With r²SCAN+rVV10, we obtain for MnPS3 (P-31m, #162) a cell volume per atom of 20.5 A^3/atom.

Calculations on a random alloy of In0.875Mo0.125N (P63mc) with r²SCAN yield a cell volume per atom of 15.5 A^3/atom.

Calculations on a random solid solution of Ni0.5Cr0.5B (Cmcm, #63) with r²SCAN yield a cell volume per atom of 8.2 A^3/atom.

With r²SCAN, we obtain for a random solid solution of Pd0.75Ir0.25Ge (Pnma, #62) a cell volume per atom of 15.9 A^3/atom.

Calculations on a random solid solution of Sc0.7Y1.3Si2O7 (C2/m, #12) with r²SCAN (remark: The cell didn't keep the structure that is given, since the atoms of one kind of site moved 0.11 Å together, so its values are those of a distorted form) yield a cell volume per atom of 12.4 A^3/atom.

Calculations on AlTeSe4 (P2/m, #10) with r²SCAN+rVV10 yield a cell volume per atom of 24.8 A^3/atom.

With r²SCAN, we obtain for a random solid solution of Al0.75Fe0.25Pt3 (Pm-3m, #221) a cell volume per atom of 14.7 A^3/atom.

Calculations on Ni4Ta5P4 (I4/m, #87) with r²SCAN yield a cell volume per atom of 13.2 A^3/atom.